Simulation summary

orthorhombic GeSc2Se2Te2 (space group Imm2), (100) surface plane, thickness t = 11.2 Å; PBE; EA: 4.2 eV
tetragonal SiS2, (110) surface plane, thickness t = 6.0 Å; HSE06@PBE; EA: 4.2 eV
rock-salt PbTe (space group Fm-3m), (001) surface plane, thickness t = 9.8 Å; LDA; EA: 4.1 eV; vs experiment: PbTe (cubic, Fm-3m): electron affinity 4.6 eV (298 K)
SnSSe (space group P-3m1), sheet, 2 layers; PBE+D3(BJ)+SOC; EA: 5.1 eV
rhombohedral Cd2Zn3S3Se2 (space group R3m), (11-20) surface plane, thickness t = 7.9 Å; LDA; EA: 4.2 eV
ferroelectric LiTaO3 (space group R3c), (11-20) surface plane, thickness t = 10.3 Å; PBE; EA: 3.2 eV
β-NaFeO2-type ZnGeN2, (100) surface plane, thickness t = 8.2 Å; PBEsol+D3; EA: 4.4 eV
rhombohedral Bi2Te2S (space group R-3m), sheet, 1-layer slab; r2SCAN; EA: 4.4 eV
monoclinic ordered InTe0.5Se0.5 (space group Cm), sheet, 2-layer-thick film; rev-vdW-DF2 (remark: doubtful); EA: 4.8 eV
γ-LiAlO2, (001) surface plane, thickness t = 4.7 Å; HSE06; EA: 2.2 eV
rhombohedral ScCl3 (space group R-3), sheet, 2-layer-thick film; vdW-DF-C09; EA: 4.2 eV
orthorhombic ordered Sn0.5Si0.5 (space group Pmma), (100) surface plane, H-terminated 4.3 Å slab; LDA; EA: 3.8 eV
trigonal InGaAl2O6 (space group P-3m1), (10-10) surface plane, thickness t = 5.5 Å; HSE06@PBE; EA: 4.2 eV
orthorhombic Si2CGe (space group Pmn21), (100) surface plane, thickness t = 8.4 Å; r2SCAN; EA: 4.6 eV
Ga3Al2AsSb4 (space group Cm), (010) surface, 8.6 Å film; PBEsol; EA: 4.1 eV
Al2CTe, (11-20) film, around 7 Å in thickness, indices relative to the ordered structure's axes, outermost Te exchanged for Se; WC; EA: 4.1 eV
Al2O3, (100) film, ≈12-Å-thick layer; PBEsol; EA: 2.8 eV
trigonal ordered Cd0.5Zn0.5S (space group P3m1), (11-20) surface plane, thickness t = 7.9 Å; PBEsol; EA: 4.0 eV
orthorhombic Li2TaNbO6 (space group Amm2), (010) surface plane, thickness t = 13.3 Å; LDA; EA: 4.7 eV
strontiofluorite (SrF2), (110) surface plane, thickness t = 4.1 Å; HSE06@PBE; EA: 1.0 eV
Ga6SeS5 (space group Cm), sheet, 2 layers; PBE0@PBE (remark: doubtful); EA: 3.4 eV
monoclinic NbS2Cl2 (space group C2/m), sheet, 2-layer-thick film; LDA; EA: 4.3 eV
rhombohedral BiSbSeTe2 (space group R3m), sheet, 3-layer-thick film; r2SCAN+D3(BJ) (remark: doubtful); EA: 4.2 eV
Hf4PtS8Se2, sheet; PBE; EA: 4.9 eV